Relaxed structures from a DFT study of these cases:
- a 2-atom Nb cluster on hydroxylated monoclinic HfO2(-111), with 2.3 terminal OH and 2.3 bridging OH per nm²
- a single Nb adatom on hydroxylated monoclinic HfO2(-111), with 2.3 terminal OH and 2.3 bridging OH per nm²
- a 3-atom Nb cluster on hydroxylated monoclinic HfO2(-111), with 2.3 terminal OH and 2.3 bridging OH per nm²
- a 4-atom Nb cluster on hydroxylated monoclinic HfO2(-111), with 2.3 terminal OH and 2.3 bridging OH per nm²
- a 5-atom Nb cluster on hydroxylated monoclinic HfO2(-111), with 2.3 terminal OH and 2.3 bridging OH per nm²
- a 6-atom Nb cluster on hydroxylated monoclinic HfO2(-111), with 2.3 terminal OH and 2.3 bridging OH per nm²

They can include metastable forms and reference structures, such as a clean host or a free molecule. Learned potentials proposed many of the starting structures, and made any amorphous part.

A slab (H12Hf36Nb3O78, net moment 1 μB), relaxed in PBEsol with the first 45 atoms held:
129
Lattice="11.8704 0 0 -4.9449 11.0328 0 0 0 29.8" pbc="T T F"
H 5.752 0.768 2.002
H 0.146 4.445 2.002
H 6.412 8.123 2.002
O 6.536 0.736 2.554
O 0.931 4.414 2.554
O 7.197 8.091 2.554
H 7.313 2.318 2.788
H 1.708 5.995 2.788
H -3.897 9.673 2.788
O 7.826 3.063 3.194
O 2.221 6.74 3.194
O -3.384 10.418 3.194
O 10.59 0.437 3.717
O 4.985 4.115 3.717
O -0.62 7.792 3.717
O 4.18 0.523 3.891
O -1.425 4.201 3.891
O 4.84 7.878 3.891
O 1.743 1.993 4.308
Hf 9.5 2.306 4.263
O 8.008 5.67 4.308
Hf 3.895 5.984 4.263
O 2.403 9.348 4.308
Hf -1.71 9.662 4.263
Hf 6.26 0.164 4.484
O 8.253 0.694 4.527
Hf 3.756 2.563 4.467
Hf 0.655 3.842 4.484
O 2.648 4.372 4.527
Hf -1.849 6.241 4.467
Hf 6.92 7.519 4.484
O -2.957 8.05 4.527
Hf 4.416 9.918 4.467
Hf 0.508 0.409 4.787
Hf 6.773 4.087 4.787
Hf 1.168 7.764 4.787
O 5.818 2.115 5.187
O 0.212 5.793 5.187
O 6.478 9.47 5.187
O -0.556 2.245 5.378
O 5.71 5.923 5.378
O 0.105 9.6 5.378
O 8.502 3.201 5.728
O 2.897 6.879 5.728
O -2.708 10.556 5.728
O 3.698 2.765 6.431
O -1.918 6.447 6.429
O 4.371 10.118 6.433
O 6.612 0.156 6.801
O 1.006 3.83 6.791
O 7.281 7.515 6.803
O 0.213 0.294 6.941
O 6.467 3.975 6.931
O 0.869 7.663 6.95
Hf 5.486 1.972 7.281
Hf -0.127 5.665 7.295
Hf 6.164 9.324 7.284
Hf -0.27 2.275 7.546
Hf 5.989 5.968 7.546
O 4.227 0.413 7.619
O -1.385 4.078 7.597
O 4.879 7.774 7.598
Hf 0.408 9.641 7.633
O 9.618 1.673 7.684
Hf 8.515 3.492 7.724
O 4.014 5.372 7.692
O -1.577 9.047 7.723
Hf 2.891 7.208 7.756
Hf -2.685 10.859 7.759
Hf 8.359 0.086 7.986
Hf 2.757 3.803 7.965
Hf -2.817 7.466 8.011
O 1.76 1.811 8.347
O 8.008 5.463 8.341
O 2.442 9.163 8.365
O 7.224 1.958 8.516
O 1.63 5.638 8.516
O -3.963 9.309 8.543
O 4.547 3.002 8.832
O -1.082 6.635 8.82
O 5.229 10.336 8.839
O -0.303 2.498 9.589
O 5.963 6.245 9.588
O 0.424 9.94 9.658
O 8.796 3.52 9.872
O 3.194 7.204 9.937
O -2.421 10.948 9.936
O 8.072 0.025 10.074
O 2.417 3.666 10.066
O -3.236 7.285 10.116
Hf 1.483 1.685 10.503
Hf 7.722 5.357 10.452
Hf 7.587 1.974 10.678
Hf 2.008 5.6 10.716
Hf 2.074 9.081 10.686
Hf -3.64 9.339 10.739
O 5.62 1.494 10.828
Hf 4.49 3.227 10.791
O -0.008 5.012 10.774
O 6.277 8.738 10.796
Hf 5.154 10.583 10.788
Hf -1.207 6.766 10.871
O 0.829 7.404 10.895
O 0.229 0.106 11.028
O 6.512 3.815 11.033
Hf 4.949 7.187 11.04
Hf -1.273 3.436 11.054
O -1.542 8.9 11.083
Hf -0.613 10.879 11.196
O 4.028 5.234 11.436
O 9.6 1.588 11.47
O 3.258 1.742 11.573
O 9.455 5.209 11.593
O 3.983 9.075 11.552
O 0.406 2.696 12.13
O 1.351 10.435 12.078
O 6.617 6.369 12.163
H 0.913 3.435 12.548
H 6.906 0.66 12.732
O -3.638 8.636 12.746
O 1.708 5.237 12.817
H 6.385 5.627 12.752
H 7.653 7.834 12.81
O 7.382 1.572 12.856
H 8.3 1.373 13.13
Nb 0.666 7.222 13.056
Nb -1.517 8.787 13.147
H 2.608 5.172 13.195
Nb 0.863 9.484 13.755

A slab (H12Hf36Nb3O78, net moment 1 μB), relaxed in rev-vdW-DF2 with the first 45 atoms held:
129
Lattice="11.8704 0 0 -4.9449 11.0328 0 0 0 29.8" pbc="T T F"
H 5.752 0.768 2.002
H 0.146 4.445 2.002
H 6.412 8.123 2.002
O 6.536 0.736 2.554
O 0.931 4.414 2.554
O 7.197 8.091 2.554
H 7.313 2.318 2.788
H 1.708 5.995 2.788
H -3.897 9.673 2.788
O 7.826 3.063 3.194
O 2.221 6.74 3.194
O -3.384 10.418 3.194
O 10.59 0.437 3.717
O 4.985 4.115 3.717
O -0.62 7.792 3.717
O 4.18 0.523 3.891
O -1.425 4.201 3.891
O 4.84 7.878 3.891
O 1.743 1.993 4.308
Hf 9.5 2.306 4.263
O 8.008 5.67 4.308
Hf 3.895 5.984 4.263
O 2.403 9.348 4.308
Hf -1.71 9.662 4.263
Hf 6.26 0.164 4.484
O 8.253 0.694 4.527
Hf 3.756 2.563 4.467
Hf 0.655 3.842 4.484
O 2.648 4.372 4.527
Hf -1.849 6.241 4.467
Hf 6.92 7.519 4.484
O -2.957 8.05 4.527
Hf 4.416 9.918 4.467
Hf 0.508 0.409 4.787
Hf 6.773 4.087 4.787
Hf 1.168 7.764 4.787
O 5.818 2.115 5.187
O 0.212 5.793 5.187
O 6.478 9.47 5.187
O -0.556 2.245 5.378
O 5.71 5.923 5.378
O 0.105 9.6 5.378
O 8.502 3.201 5.728
O 2.897 6.879 5.728
O -2.708 10.556 5.728
O 3.692 2.764 6.448
O -1.92 6.446 6.449
O 4.359 10.111 6.449
O 6.614 0.143 6.816
O 1.011 3.831 6.807
O 7.284 7.51 6.822
O 6.464 3.971 6.949
O 0.209 0.289 6.963
O 0.871 7.66 6.965
Hf 5.488 1.973 7.308
Hf -0.131 5.668 7.326
Hf 6.16 9.327 7.31
O 4.223 0.412 7.648
Hf -0.264 2.277 7.572
O -1.387 4.079 7.63
Hf 5.997 5.957 7.563
O 4.879 7.768 7.644
Hf 0.391 9.635 7.642
O 9.623 1.667 7.689
O 4.013 5.358 7.692
O -1.586 9.037 7.721
Hf 8.508 3.479 7.752
Hf 2.893 7.174 7.76
Hf -2.693 10.852 7.776
Hf 8.36 0.102 8.012
Hf 2.751 3.79 8.009
Hf -2.818 7.449 8.057
O 1.767 1.806 8.378
O 8.02 5.452 8.373
O 2.446 9.145 8.403
O 7.222 1.947 8.543
O 1.624 5.63 8.556
O -3.969 9.301 8.579
O 4.552 2.998 8.882
O -1.06 6.646 8.885
O 5.22 10.34 8.882
O -0.288 2.513 9.624
O 5.957 6.189 9.618
O 0.397 9.89 9.685
O 8.796 3.505 9.923
O 3.176 7.185 9.968
O -2.414 10.94 9.967
O 2.415 3.661 10.13
O 3.1 11.025 10.12
O -3.246 7.264 10.172
Hf 7.738 5.329 10.506
Hf 1.48 1.672 10.554
Hf 2.103 9.049 10.575
Hf 7.583 1.944 10.816
O 0.005 5.01 10.837
Hf 1.987 5.599 10.82
O 6.252 8.71 10.8
Hf -3.652 9.324 10.796
O 5.601 1.433 10.868
Hf 4.493 3.204 10.857
Hf 5.136 10.556 10.852
Hf -1.184 6.784 10.974
O 0.213 0.091 11.062
Hf -1.277 3.423 11.112
O 6.508 3.79 11.109
Hf 4.965 7.147 11.069
O 0.881 7.431 11.127
O -1.569 8.88 11.167
Hf -0.654 10.855 11.256
O 9.647 1.555 11.479
O 4.02 5.237 11.514
O 3.936 9.011 11.624
O 3.243 1.731 11.655
O 9.464 5.2 11.662
O 0.399 2.658 12.205
O 6.609 6.342 12.227
O 1.349 10.265 12.158
H 6.793 0.118 12.486
H 0.904 3.337 12.701
O 7.353 1.401 12.819
H 6.387 5.613 12.832
O -3.757 8.662 12.809
O 1.727 5.422 12.923
H 7.574 7.842 12.904
H 8.194 1.308 13.297
Nb -1.647 8.904 13.287
H 2.582 5.325 13.378
Nb 0.313 7.195 13.425
Nb 0.722 9.426 14.011

A slab (H12Hf36Nb3O78, net moment 1 μB), relaxed in PBEsol with the first 45 atoms held:
129
Lattice="11.8704 0 0 -4.9449 11.0328 0 0 0 29.8" pbc="T T F"
H 5.752 0.768 2.002
H 0.146 4.445 2.002
H 6.412 8.123 2.002
O 6.536 0.736 2.554
O 0.931 4.414 2.554
O 7.197 8.091 2.554
H 7.313 2.318 2.788
H 1.708 5.995 2.788
H -3.897 9.673 2.788
O 7.826 3.063 3.194
O 2.221 6.74 3.194
O -3.384 10.418 3.194
O 10.59 0.437 3.717
O 4.985 4.115 3.717
O -0.62 7.792 3.717
O 4.18 0.523 3.891
O -1.425 4.201 3.891
O 4.84 7.878 3.891
O 1.743 1.993 4.308
Hf 9.5 2.306 4.263
O 8.008 5.67 4.308
Hf 3.895 5.984 4.263
O 2.403 9.348 4.308
Hf -1.71 9.662 4.263
Hf 6.26 0.164 4.484
O 8.253 0.694 4.527
Hf 3.756 2.563 4.467
Hf 0.655 3.842 4.484
O 2.648 4.372 4.527
Hf -1.849 6.241 4.467
Hf 6.92 7.519 4.484
O -2.957 8.05 4.527
Hf 4.416 9.918 4.467
Hf 0.508 0.409 4.787
Hf 6.773 4.087 4.787
Hf 1.168 7.764 4.787
O 5.818 2.115 5.187
O 0.212 5.793 5.187
O 6.478 9.47 5.187
O -0.556 2.245 5.378
O 5.71 5.923 5.378
O 0.105 9.6 5.378
O 8.502 3.201 5.728
O 2.897 6.879 5.728
O -2.708 10.556 5.728
O 3.697 2.79 6.437
O -1.878 6.461 6.423
O 4.366 10.157 6.435
O 6.619 0.171 6.8
O 1.028 3.831 6.814
O 7.274 7.532 6.784
O 0.203 0.298 6.936
O 6.466 3.975 6.95
O 0.872 7.654 6.95
Hf 5.469 2 7.318
Hf -0.09 5.637 7.282
Hf 6.137 9.338 7.283
O 4.207 0.402 7.543
Hf -0.264 2.292 7.547
O 4.867 7.778 7.547
Hf 0.4 9.653 7.541
O -1.386 4.086 7.561
Hf 5.989 5.976 7.574
O 9.627 1.683 7.698
Hf 8.506 3.494 7.74
O 4.027 5.366 7.725
O -1.571 9.03 7.718
Hf -2.696 10.857 7.737
Hf 2.913 7.178 7.758
Hf -2.84 7.468 7.945
Hf 8.354 0.136 8.001
Hf 2.801 3.774 8.054
O 8.054 5.489 8.28
O 2.428 9.177 8.333
O 1.742 1.779 8.353
O 1.639 5.633 8.547
O -3.988 9.313 8.528
O 7.231 1.96 8.553
O -1.083 6.58 8.838
O 4.505 2.895 8.889
O 5.189 10.325 8.866
O -0.289 2.602 9.587
O 6.032 6.354 9.568
O 0.422 10.04 9.569
O 8.842 3.539 9.9
O 3.238 7.29 9.924
O -2.38 10.862 9.878
O -3.14 7.371 10.039
O 8.025 0.02 10.122
O 2.366 3.621 10.137
Hf 7.755 5.425 10.407
Hf 1.484 1.675 10.483
Hf 2.17 9.062 10.459
Hf 1.994 5.68 10.742
O 0.845 7.523 10.739
Hf -3.61 9.311 10.692
Hf 7.624 2.01 10.791
O 6.455 3.819 10.798
Hf -1.11 6.893 10.776
Hf 5.153 10.573 10.824
O 6.287 8.79 10.885
O 0.256 0.093 10.979
Hf 4.448 3.162 11.008
O 0.041 5.09 10.975
O 5.69 1.377 11.105
Hf -1.263 3.484 11.07
O 4.068 5.271 11.093
Hf -0.597 10.814 11.074
Hf 5.026 7.174 11.2
O 9.638 1.554 11.434
O -1.591 8.942 11.44
O -2.327 5.355 11.527
O 3.218 1.525 11.579
O 3.917 9.069 11.599
O 6.863 6.388 12.012
O 0.394 2.62 12.127
O 1.029 9.88 12.15
H 0.997 3.242 12.589
H 7.531 7.594 12.613
O 8.027 8.508 12.749
H 1.534 10.473 12.733
O 7.63 2.678 12.836
O 2.048 6.213 12.771
Nb 6.541 4.562 13.008
Nb 3.709 4.937 13.242
H 1.834 7.079 13.16
H -2.975 8.331 13.153
H 8.257 2.283 13.463
Nb 5.257 5.544 14.693

A slab (H12Hf36Nb3O78, net moment 1 μB), relaxed in rev-vdW-DF2 with the first 45 atoms held:
129
Lattice="11.8704 0 0 -4.9449 11.0328 0 0 0 29.8" pbc="T T F"
H 5.752 0.768 2.002
H 0.146 4.445 2.002
H 6.412 8.123 2.002
O 6.536 0.736 2.554
O 0.931 4.414 2.554
O 7.197 8.091 2.554
H 7.313 2.318 2.788
H 1.708 5.995 2.788
H -3.897 9.673 2.788
O 7.826 3.063 3.194
O 2.221 6.74 3.194
O -3.384 10.418 3.194
O 10.59 0.437 3.717
O 4.985 4.115 3.717
O -0.62 7.792 3.717
O 4.18 0.523 3.891
O -1.425 4.201 3.891
O 4.84 7.878 3.891
O 1.743 1.993 4.308
Hf 9.5 2.306 4.263
O 8.008 5.67 4.308
Hf 3.895 5.984 4.263
O 2.403 9.348 4.308
Hf -1.71 9.662 4.263
Hf 6.26 0.164 4.484
O 8.253 0.694 4.527
Hf 3.756 2.563 4.467
Hf 0.655 3.842 4.484
O 2.648 4.372 4.527
Hf -1.849 6.241 4.467
Hf 6.92 7.519 4.484
O -2.957 8.05 4.527
Hf 4.416 9.918 4.467
Hf 0.508 0.409 4.787
Hf 6.773 4.087 4.787
Hf 1.168 7.764 4.787
O 5.818 2.115 5.187
O 0.212 5.793 5.187
O 6.478 9.47 5.187
O -0.556 2.245 5.378
O 5.71 5.923 5.378
O 0.105 9.6 5.378
O 8.502 3.201 5.728
O 2.897 6.879 5.728
O -2.708 10.556 5.728
O -1.885 6.461 6.439
O 4.359 10.149 6.448
O 3.693 2.79 6.454
O 6.623 0.169 6.811
O 1.033 3.831 6.834
O 7.276 7.517 6.799
O 0.199 0.298 6.953
O 6.464 3.973 6.97
O 0.869 7.648 6.969
Hf 5.467 1.999 7.342
Hf -0.097 5.643 7.306
Hf 6.146 9.338 7.306
O 4.205 0.4 7.568
Hf -0.261 2.288 7.574
O -1.387 4.084 7.588
Hf 5.988 5.969 7.606
O 4.869 7.774 7.586
Hf 0.4 9.651 7.564
O 9.627 1.677 7.707
O 4.022 5.355 7.74
O -1.567 9.022 7.729
Hf 8.507 3.483 7.752
Hf 2.91 7.172 7.77
Hf -2.703 10.842 7.764
Hf 8.354 0.124 8.024
Hf -2.845 7.471 7.983
Hf 2.798 3.758 8.086
O 8.058 5.478 8.319
O 1.747 1.773 8.392
O 2.43 9.169 8.363
O -3.99 9.304 8.543
O 7.227 1.954 8.587
O 1.633 5.628 8.591
O 4.514 2.894 8.933
O -1.084 6.574 8.887
O 5.193 10.333 8.896
O -0.289 2.593 9.633
O 6.025 6.311 9.628
O 0.421 10.034 9.606
O 8.85 3.531 9.933
O -2.382 10.846 9.93
O 3.247 7.283 9.956
O -3.151 7.358 10.091
O 8.022 0.01 10.161
O 2.37 3.614 10.196
Hf 7.771 5.398 10.434
Hf 1.484 1.653 10.536
Hf 2.16 9.06 10.505
Hf 7.622 1.996 10.843
Hf 1.991 5.667 10.786
Hf -1.118 6.889 10.843
O 0.849 7.508 10.774
Hf -3.618 9.282 10.831
O 6.466 3.823 10.871
O 6.261 8.756 10.877
Hf 5.153 10.563 10.868
O 0.242 0.083 11.029
O 0.04 5.078 11.041
O 5.684 1.371 11.137
Hf 4.451 3.154 11.072
Hf -1.262 3.468 11.135
Hf -0.604 10.8 11.131
O 4.072 5.265 11.19
Hf 4.981 7.186 11.234
O 9.636 1.543 11.492
O -1.546 8.918 11.479
O -2.344 5.332 11.603
O 3.208 1.516 11.662
O 3.902 9.059 11.671
O 6.9 6.411 12.113
O 0.388 2.595 12.206
O 1.043 9.877 12.216
H 7.377 7.249 12.546
H 0.976 3.175 12.73
O 2.078 6.204 12.828
O 7.992 8.587 12.781
H 1.553 10.449 12.816
O 7.621 2.61 12.915
Nb 6.555 4.523 13.14
H 1.787 7.038 13.235
H -3.075 8.53 13.325
Nb 3.737 4.904 13.36
H 8.26 2.213 13.528
Nb 5.29 5.463 14.877

A slab (H12Hf36Nb4O78), relaxed in r2SCAN+rVV10 with the first 45 atoms held:
130
Lattice="11.8704 0 0 -4.9449 11.0328 0 0 0 29.8" pbc="T T F"
H 5.752 0.768 2.002
H 0.146 4.445 2.002
H 6.412 8.123 2.002
O 6.536 0.736 2.554
O 0.931 4.414 2.554
O 7.197 8.091 2.554
H 7.313 2.318 2.788
H 1.708 5.995 2.788
H -3.897 9.673 2.788
O 7.826 3.063 3.194
O 2.221 6.74 3.194
O -3.384 10.418 3.194
O 10.59 0.437 3.717
O 4.985 4.115 3.717
O -0.62 7.792 3.717
O 4.18 0.523 3.891
O -1.425 4.201 3.891
O 4.84 7.878 3.891
O 1.743 1.993 4.308
Hf 9.5 2.306 4.263
O 8.008 5.67 4.308
Hf 3.895 5.984 4.263
O 2.403 9.348 4.308
Hf -1.71 9.662 4.263
Hf 6.26 0.164 4.484
O 8.253 0.694 4.527
Hf 3.756 2.563 4.467
Hf 0.655 3.842 4.484
O 2.648 4.372 4.527
Hf -1.849 6.241 4.467
Hf 6.92 7.519 4.484
O -2.957 8.05 4.527
Hf 4.416 9.918 4.467
Hf 0.508 0.409 4.787
Hf 6.773 4.087 4.787
Hf 1.168 7.764 4.787
O 5.818 2.115 5.187
O 0.212 5.793 5.187
O 6.478 9.47 5.187
O -0.556 2.245 5.378
O 5.71 5.923 5.378
O 0.105 9.6 5.378
O 8.502 3.201 5.728
O 2.897 6.879 5.728
O -2.708 10.556 5.728
O 3.709 2.779 6.43
O -1.894 6.456 6.432
O 4.351 10.129 6.43
O 6.625 0.158 6.8
O 1.01 3.833 6.801
O 7.276 7.51 6.789
O 0.203 0.307 6.949
O 0.863 7.653 6.936
O 6.47 3.973 6.952
Hf 5.5 1.975 7.286
Hf -0.107 5.658 7.295
Hf 6.136 9.342 7.305
Hf 0.393 9.641 7.534
O 4.223 0.411 7.572
Hf -0.279 2.289 7.6
O -1.383 4.097 7.59
Hf 6 5.965 7.563
O 4.876 7.756 7.576
O 9.624 1.686 7.713
O 4.028 5.347 7.712
Hf 2.916 7.171 7.75
O -1.575 9.039 7.685
Hf -2.697 10.857 7.733
Hf 8.522 3.506 7.75
Hf 8.386 0.102 8.018
Hf 2.756 3.791 7.978
Hf -2.844 7.479 7.966
O 1.777 1.798 8.338
O 8.049 5.491 8.319
O 2.406 9.139 8.344
O 7.235 1.961 8.539
O 1.634 5.643 8.524
O -3.966 9.314 8.499
O 5.167 10.288 8.845
O 4.509 2.908 8.854
O -1.049 6.671 8.851
O -0.255 2.599 9.629
O 6.012 6.275 9.585
O 0.393 9.966 9.58
O 8.836 3.582 9.92
O 3.225 7.241 9.936
O -2.37 10.872 9.893
O 2.428 3.673 10.075
O -3.164 7.357 10.071
O 3.042 10.991 10.114
Hf 1.476 1.688 10.458
Hf 7.753 5.378 10.452
Hf 2.126 9.049 10.468
Hf 7.571 1.998 10.726
O 6.443 3.824 10.736
Hf -3.619 9.299 10.732
Hf 4.473 3.223 10.798
O 0.004 5.089 10.827
Hf 2.001 5.62 10.789
Hf -1.103 6.89 10.811
O 6.283 8.71 10.758
O 0.261 0.103 10.875
Hf 5.17 10.558 10.907
O 5.642 1.405 10.962
O 0.911 7.458 11.009
Hf 5.024 7.149 11.121
Hf -0.616 10.837 11.053
O 9.651 1.57 11.211
Hf -1.289 3.531 11.195
O 4.059 5.236 11.39
O -1.573 8.933 11.439
O 3.257 1.65 11.545
O -2.351 5.4 11.578
O 3.864 8.975 11.653
O 0.576 2.714 12.146
O 6.72 6.271 12.114
O 1.024 9.983 12.124
H 1.103 3.55 12.452
O 7.774 2.641 12.713
O 1.747 4.931 12.719
H 7.179 6.896 12.693
O -3.862 9.096 12.816
H 0.914 9.361 12.851
H 7.406 3.452 13.074
H -2.986 9.059 13.218
Nb 9.414 1.292 13.33
H 2.546 4.896 13.253
Nb 4.282 9.697 13.638
Nb 6.475 10.402 13.831
Nb -0.339 2.006 13.986

A slab (H12Hf36Nb4O78, net moment 2 μB), relaxed in r2SCAN+rVV10 with the first 45 atoms held:
130
Lattice="11.8704 0 0 -4.9449 11.0328 0 0 0 29.8" pbc="T T F"
H 5.752 0.768 2.002
H 0.146 4.445 2.002
H 6.412 8.123 2.002
O 6.536 0.736 2.554
O 0.931 4.414 2.554
O 7.197 8.091 2.554
H 7.313 2.318 2.788
H 1.708 5.995 2.788
H -3.897 9.673 2.788
O 7.826 3.063 3.194
O 2.221 6.74 3.194
O -3.384 10.418 3.194
O 10.59 0.437 3.717
O 4.985 4.115 3.717
O -0.62 7.792 3.717
O 4.18 0.523 3.891
O -1.425 4.201 3.891
O 4.84 7.878 3.891
O 1.743 1.993 4.308
Hf 9.5 2.306 4.263
O 8.008 5.67 4.308
Hf 3.895 5.984 4.263
O 2.403 9.348 4.308
Hf -1.71 9.662 4.263
Hf 6.26 0.164 4.484
O 8.253 0.694 4.527
Hf 3.756 2.563 4.467
Hf 0.655 3.842 4.484
O 2.648 4.372 4.527
Hf -1.849 6.241 4.467
Hf 6.92 7.519 4.484
O -2.957 8.05 4.527
Hf 4.416 9.918 4.467
Hf 0.508 0.409 4.787
Hf 6.773 4.087 4.787
Hf 1.168 7.764 4.787
O 5.818 2.115 5.187
O 0.212 5.793 5.187
O 6.478 9.47 5.187
O -0.556 2.245 5.378
O 5.71 5.923 5.378
O 0.105 9.6 5.378
O 8.502 3.201 5.728
O 2.897 6.879 5.728
O -2.708 10.556 5.728
O 3.695 2.773 6.436
O -1.894 6.46 6.435
O 4.359 10.114 6.434
O 6.609 0.15 6.783
O 1.016 3.833 6.795
O 7.271 7.507 6.802
O 0.21 0.299 6.942
O 6.468 3.98 6.943
O 0.859 7.65 6.942
Hf 5.488 1.981 7.29
Hf -0.11 5.656 7.297
Hf 6.147 9.328 7.301
Hf -0.265 2.281 7.542
Hf 0.388 9.634 7.538
O 4.221 0.41 7.616
O -1.378 4.09 7.594
Hf 5.987 5.955 7.594
O 4.884 7.764 7.628
O 9.636 1.68 7.682
Hf 8.512 3.495 7.738
O 4.006 5.357 7.679
O -1.588 9.029 7.686
Hf 2.904 7.173 7.753
Hf -2.699 10.844 7.752
Hf 8.363 0.124 7.976
Hf 2.754 3.802 8.006
Hf -2.856 7.468 7.988
O 8.06 5.478 8.323
O 2.41 9.156 8.343
O 1.775 1.79 8.356
O 7.233 1.961 8.492
O 1.624 5.638 8.54
O -3.982 9.306 8.527
O 4.545 2.992 8.847
O -1.075 6.636 8.866
O 5.211 10.345 8.852
O -0.252 2.598 9.572
O 5.981 6.125 9.618
O 0.357 9.884 9.581
O 8.815 3.516 9.898
O 3.211 7.231 9.902
O -2.402 10.868 9.923
O 8.03 0.009 10.044
O 2.428 3.667 10.111
O -3.198 7.338 10.1
Hf 1.494 1.69 10.49
Hf 7.742 5.329 10.453
Hf 2.086 9.038 10.481
O 5.605 1.353 10.75
Hf 7.598 1.917 10.799
Hf 4.506 3.163 10.811
Hf 2.039 5.67 10.844
Hf -1.127 6.884 10.819
Hf -3.643 9.285 10.809
Hf 5.173 10.631 10.817
O 0.249 0.124 10.939
O 0.044 5.098 10.91
O 6.241 8.77 10.877
Hf -1.248 3.487 11.038
O 0.862 7.474 10.955
O 6.533 3.733 11.051
Hf -0.614 10.806 11.056
Hf 4.91 7.15 11.163
O 9.675 1.605 11.409
O -1.589 8.912 11.444
O 4.072 5.094 11.474
O -2.322 5.308 11.545
O 3.262 1.636 11.585
O 3.833 9.221 11.603
O 0.422 2.669 12.117
O 6.873 6.287 12.124
O 1.069 10.056 12.118
H 1.587 10.838 12.472
H 0.974 3.317 12.583
O 7.338 1.249 12.717
H 6.511 5.61 12.724
O 1.862 5.232 12.931
O -3.898 8.995 12.875
H 8.139 1.194 13.249
H 1.048 5.514 13.359
H -3.071 8.996 13.366
Nb 3.693 6.287 13.543
Nb 6.138 7.896 13.645
Nb 3.743 8.751 13.667
Nb 4.971 7.378 15.682

A slab (H12Hf36Nb4O78, net moment 2 μB), relaxed in r2SCAN+rVV10 with the first 45 atoms held:
130
Lattice="11.8704 0 0 -4.9449 11.0328 0 0 0 29.8" pbc="T T F"
H 5.752 0.768 2.002
H 0.146 4.445 2.002
H 6.412 8.123 2.002
O 6.536 0.736 2.554
O 0.931 4.414 2.554
O 7.197 8.091 2.554
H 7.313 2.318 2.788
H 1.708 5.995 2.788
H -3.897 9.673 2.788
O 7.826 3.063 3.194
O 2.221 6.74 3.194
O -3.384 10.418 3.194
O 10.59 0.437 3.717
O 4.985 4.115 3.717
O -0.62 7.792 3.717
O 4.18 0.523 3.891
O -1.425 4.201 3.891
O 4.84 7.878 3.891
O 1.743 1.993 4.308
Hf 9.5 2.306 4.263
O 8.008 5.67 4.308
Hf 3.895 5.984 4.263
O 2.403 9.348 4.308
Hf -1.71 9.662 4.263
Hf 6.26 0.164 4.484
O 8.253 0.694 4.527
Hf 3.756 2.563 4.467
Hf 0.655 3.842 4.484
O 2.648 4.372 4.527
Hf -1.849 6.241 4.467
Hf 6.92 7.519 4.484
O -2.957 8.05 4.527
Hf 4.416 9.918 4.467
Hf 0.508 0.409 4.787
Hf 6.773 4.087 4.787
Hf 1.168 7.764 4.787
O 5.818 2.115 5.187
O 0.212 5.793 5.187
O 6.478 9.47 5.187
O -0.556 2.245 5.378
O 5.71 5.923 5.378
O 0.105 9.6 5.378
O 8.502 3.201 5.728
O 2.897 6.879 5.728
O -2.708 10.556 5.728
O 3.704 2.778 6.425
O -1.917 6.443 6.433
O 4.372 10.13 6.442
O 6.621 0.145 6.796
O 1.004 3.836 6.789
O 7.286 7.525 6.809
O 6.461 3.974 6.933
O 0.867 7.665 6.946
O 0.205 0.288 6.954
Hf 5.497 1.976 7.288
Hf -0.136 5.667 7.308
Hf 6.164 9.334 7.3
Hf 5.992 5.967 7.524
O 4.217 0.419 7.571
Hf -0.27 2.284 7.561
O -1.388 4.073 7.597
O 4.879 7.776 7.571
Hf 0.383 9.644 7.586
O 9.633 1.658 7.698
O 4.021 5.372 7.677
Hf 2.904 7.194 7.745
O -1.591 9.04 7.694
Hf -2.691 10.859 7.744
Hf 8.517 3.475 7.751
Hf 8.358 0.105 7.998
Hf 2.755 3.807 7.955
Hf -2.818 7.46 8.025
O 1.773 1.816 8.32
O 8.005 5.453 8.331
O 2.422 9.161 8.366
O 7.231 1.947 8.507
O 1.631 5.647 8.51
O -3.968 9.313 8.587
O 4.541 2.997 8.827
O -1.081 6.621 8.851
O 5.204 10.284 8.889
O -0.271 2.538 9.602
O 5.98 6.297 9.568
O 0.384 9.969 9.606
O 8.823 3.513 9.917
O 3.229 7.218 9.903
O -2.361 10.942 9.878
O 2.425 3.696 10.053
O -3.21 7.303 10.106
O 3.09 11.03 10.1
Hf 7.692 5.349 10.429
Hf 1.488 1.703 10.463
Hf 2.09 9.069 10.509
Hf 2 5.637 10.724
O 5.583 1.422 10.789
Hf 7.585 1.928 10.812
Hf 4.496 3.251 10.779
O 0.002 5.027 10.825
Hf -3.555 9.347 10.784
Hf 5.165 10.571 10.84
O 0.257 0.108 10.941
Hf -1.141 6.84 10.93
O 0.931 7.44 10.949
O 6.494 3.789 10.952
O 6.349 8.777 11.046
Hf -1.259 3.429 11.128
Hf 5.008 7.175 11.063
Hf -0.665 10.91 11.137
O -1.47 8.863 11.211
O 9.674 1.539 11.427
O 4.041 5.281 11.412
O 3.26 1.79 11.553
O 9.399 5.208 11.627
O 3.917 9.019 11.56
O 0.476 2.616 12.118
O 6.672 6.318 12.116
O 1.041 10.07 12.137
H 7.258 7.014 12.513
H 0.946 3.3 12.622
O -2.384 10.477 12.61
H 1.561 10.795 12.562
O 7.312 1.395 12.751
O 1.79 5.292 12.821
H 2.155 0.167 13.104
H 2.653 5.2 13.24
H 8.104 1.382 13.296
Nb -1.834 8.397 13.385
Nb -2.405 5.86 13.611
Nb 0.038 6.45 13.622
Nb -1.212 7.186 15.62
